Calculated properties

formula & case & method & remark & result \\
\hline
dimerized (100) surface of Si$_{0.5}$Ge$_{0.5}$ with (2×1) periodicity and one hydrogen atom adsorbed on each dimer atom & N atom (in C5H9N2, which has no bond to the surface; bonded to 3 C; one of 2 alike) of reacted 1,3-dimethylimidazol-2-ylidene (turned into C5H9N2 (with H from the slab, with no bond to the surface)), surface coverage 0.82 nm⁻² & r2SCAN ΔSCF on r2SCAN+rVV10 geometries & not checked against measurements; one random arrangement of the alloy; other products may be lower & initial-state part of the N 1s shift (relative to N bonded to 3 C in gaseous IMe) 1.30 eV \\
bare NiAl(110) surface & N atom (bonded to 2 C and Al) of intact adsorbed Al(NMe2)3, surface coverage 1.08 nm⁻² & r2SCAN ΔSCF on r2SCAN+rVV10 geometries & not checked against measurements & initial-state part of the N 1s shift (relative to N bonded to 2 C and Al in gaseous Al(NMe2)3, after adding the adsorbate-free surface's work function) 0.54 eV \\
bare Ru(0001) & N atom (bonded to 2 C and Zr) of intact adsorbed Zr(NMe2)4, coverage 0.99 per nm² & r2SCAN ΔSCF on r2SCAN+rVV10 geometries & not checked against measurements & initial-state part of the N 1s shift (relative to N bonded to 2 C and Zr in gaseous Zr(NMe2)4, after adding the adsorbate-free surface's work function) 1.72 eV \\
bare TiN(100) surface & N atom (bonded to 2 C and Zr) of intact adsorbed Zr(NMe2)4, surface coverage 0.86 nm⁻² & r2SCAN ΔSCF on r2SCAN+rVV10 geometries & its lab check passed, but had no case like this & initial-state term of ΔE$_{B}$(N 1s) relative to the substrate line -0.04 eV \\
bare hexagonal La$_{2}$O$_{3}$(0001) surface & N atom (in C2H6N; bonded to 2 C, and to 2 La of the surface) of the adsorbed product of the step Hf(NMe2)4 → Hf(NMe2)3* + NMe2*, surface coverage 0.83 nm⁻² & r2SCAN ΔSCF on r2SCAN+rVV10 geometries & not checked against measurements; the product may have lower forms & initial-state (IS) shift of the N 1s core-electron binding energy from that of N attached to 2 C and Hf in gaseous Hf[N(CH₃)₂]₄ 0.01 eV \\
Si$_{3}$N$_{4}$/Si(001) stack & N atom (bonded to 4 Si at 1.83 to 1.95 Å; 5.4 Å from the defect's centre; 0.6 Å into the amorphous Si3N4 from the interface) at a Si vacancy with added 2 H (charge +1; spin moment 1 μB; 3.8 Å into the Si from the interface) in a stack & PBEsol ΔSCF on HSE06 geometries & atoms' shifts narrowly missed their lab check; one small model of the interface & initial-state component of the N 1s CLS vs. the same atom in the defect-free cell 1.99 eV; contribution of final-state screening to the nitrogen 1s XPS shift compared with the same atom without the defect -0.41 eV \\